Simulation summary

Crystal, Space group, Method, Bulk elastic modulus [GPa]
Mg7S24Sc5Ti6, P-3m1, DFT (r2SCAN), 78
Pd3Pb, Pm-3m, DFT (PBEsol), 160
S4TiV3, P-3m1, DFT (r2SCAN), 97
Fe7GeNb4, P-3m1, DFT (r2SCAN), 173
τ-Al3B6Co20, -, DFT (r2SCAN), 213
Cr2FeP3, Pnma, DFT (r2SCAN), 113
VFe4Co, P4/mmm, DFT (r2SCAN), 166
BiFeZr, F-43m, DFT (r2SCAN), 94